{"formula": "a-GeSeS (atomic ratio Ge:Se:S = 32:63:5)", "xc": "DFT-r2SCAN", "remark": "a learned potential made the glass", "static dielectric constant": 7.98}
{"formula": "a-Si₂₃.₆B₆Al₅.₆O₆₄.₇", "xc": "DFT-r2SCAN", "remark": "a learned potential made the glass", "static dielectric constant": 4.08}
{"formula": "amorphous La73Si17Hf10 oxide", "xc": "DFT-r2SCAN", "remark": "a learned potential made the glass", "static dielectric constant": 21.2}
{"formula": "a-Zn₃₅Mg₈.₃Al₅.₄O₅₁.₃", "xc": "DFT-r2SCAN", "remark": "a learned potential made the glass", "static dielectric constant": 11.2}
{"formula": "amorphous Si94B6 oxynitride with 60% N", "xc": "DFT-r2SCAN", "remark": "a learned potential made the glass", "static dielectric constant": 6.56}
{"formula": "a-Si–Al–O–N (29.5 at.% Si, 12.7 at.% Al, 17.3 at.% O and 40.5 at.% N)", "xc": "DFT-r2SCAN", "remark": "a learned potential made the glass", "static dielectric constant": 7.86}
{"formula": "amorphous Ta50Ti50 oxide", "xc": "DFT-r2SCAN", "remark": "a learned potential made the glass", "static dielectric constant": 24.9}
{"formula": "amorphous Ge47Se36Te17", "xc": "DFT-r2SCAN", "remark": "a learned potential made the glass", "static dielectric constant": 23.6}
{"formula": "a-GeSe (atomic ratio Ge:Se = 28:72)", "xc": "DFT-r2SCAN", "remark": "a learned potential made the glass", "static dielectric constant": 8.10}
{"formula": "a-Si–B–O–N (27.9 at.% Si, 10.9 at.% B, 39.2 at.% O and 22 at.% N)", "xc": "DFT-r2SCAN", "remark": "a learned potential made the glass", "static dielectric constant": 4.96}
{"formula": "a-Si–Al–O–N (27.9 at.% Si, 12.5 at.% Al, 29.8 at.% O and 29.8 at.% N)", "xc": "DFT-r2SCAN", "remark": "a learned potential made the glass", "static dielectric constant": 7.71}
{"formula": "a-Si₁₉.₂Y₁₄Ca₃.₇O₆₃.₁", "xc": "DFT-r2SCAN", "remark": "a learned potential made the glass", "static dielectric constant": 10.2}
{"formula": "amorphous Si62Mg29B9 oxynitride with 38% N", "xc": "DFT-r2SCAN", "remark": "a learned potential made the glass", "static dielectric constant": 7.57}
{"formula": "a-Zn₁₄.₉Ge₁₀.₉W₇.₃In₃.₃O₆₃.₆", "xc": "DFT-r2SCAN", "remark": "a learned potential made the glass", "static dielectric constant": 11.4}
{"formula": "a-GeTeS (atomic ratio Ge:Te:S = 25:55:20)", "xc": "DFT-r2SCAN", "remark": "a learned potential made the glass", "static dielectric constant": 21.2}
{"formula": "a-Zr₂₀.₃Ti₁₃O₆₆.₇", "xc": "DFT-r2SCAN", "remark": "a learned potential made the glass", "static dielectric constant": 25.0}
{"formula": "a-La–Zr–O–N (29.4 at.% La, 10.3 at.% Zr, 51.2 at.% O and 9 at.% N)", "xc": "DFT-r2SCAN", "remark": "a learned potential made the glass", "static dielectric constant": 25.9}
{"formula": "a-Hf₁₇.₆Ga₉.₃Zr₅.₂Ta₂.₄O₆₅.₅", "xc": "DFT-r2SCAN", "remark": "a learned potential made the glass", "static dielectric constant": 16.6}
{"formula": "a-B₃N₂ (density 2.853 g/cm³)", "xc": "DFT-r2SCAN", "remark": "a learned potential made the glass", "static dielectric constant": 10.7}
{"formula": "a-Si–La–O–N (29.3 at.% Si, 7.3 at.% La, 50.7 at.% O and 12.7 at.% N)", "xc": "DFT-r2SCAN", "remark": "a learned potential made the glass", "static dielectric constant": 9.01}
{"formula": "a-B₂₉.₁Li₁₂.₁Al₃.₆O₅₅.₂", "xc": "DFT-r2SCAN", "remark": "a learned potential made the glass", "static dielectric constant": 5.27}
{"formula": "a-Si₂₂.₃Al₆.₂Ti₃.₈Zr₂.₁O₆₅.₆", "xc": "DFT-r2SCAN", "remark": "a learned potential made the glass", "static dielectric constant": 5.46}
{"formula": "amorphous Si52La24Ti17Ca7 oxide", "xc": "DFT-r2SCAN", "remark": "a learned potential made the glass", "static dielectric constant": 10.6}
{"formula": "amorphous Hf57Ti43 oxide", "xc": "DFT-r2SCAN", "remark": "a learned potential made the glass", "static dielectric constant": 24.4}